Task: estimate the r2SCAN result for V2Mo3ZrN6 [P3m1] (remark: doubtful).
Answer: mean distance from the Zr site to its 6 nearest neighbours 2.305 Å

Q: What does HSE06 give for Ni3Co4Ag [P3m1] (-0.75% (0001) biaxial strain) (remark: doubtful: the run may have ended in a false, metastable or unconverged electronic or spin state)?
A: The net magnetic moment is 1.31 μB per atom.

Q: What does r2SCAN give for GaIn4B2P7 [Imm2]?
A: The volume is 20.3 Å³ per atom.

Q: What does HSE06 give for BaSrSnS4 [P21/m]?
A: The volume is 28.9 Å³ per atom.

Task: estimate the MGGAC result for HfTiNi2Si2 [Amm2] (+3% biaxial strain in the (001) plane) (remark: doubtful: the average over energy may be far from the value at the Fermi level itself, and can even change the other way).
Answer: density of states within about 0.2 eV of the Fermi level 0.559 states/eV per atom

Q: What does PBEsol give for Ag3Ba2YO6 [P4/mmm] (at 16 GPa)?
A: The theoretical band gap is 0.00 eV.

Q: What does PBEsol give for Rh5Co7 [P3m1]?
A: The lattice constant a is 2.595 Å, the lattice constant c is 24.66 Å, the density is 10.70 g/cm³ and the mean distance to the nearest neighbour is 2.503 Å.

Task: estimate the PBEsol result for Zn3Cd2MgTe6 [Pmm2].
Answer: transverse speed of sound in a polycrystal 1.786 km/s and elastic Debye temperature 190.1 K

Task: estimate the r2SCAN result for VAg2BeSe4 [I-4].
Answer: density of states within about 0.2 eV of the Fermi level 0.214 states/eV per atom, spin polarisation near the Fermi level 100 % and largest spin moment on one atom 1.309 μB

Q: What does MACE-MPA-0 (machine-learned potential) give for Cu2GeTe3 [Cm]?
A: The volume is 28.0 Å³ per atom.

Task: estimate the vdW-DF2 result for Pd4FeMn3 [P2/m].
Answer: net magnetic moment 1.95 μB per atom

Task: estimate the r2SCAN+D3(BJ) result for 4H-SnS2 (at 4 GPa).
Answer: change in volume -9.049 %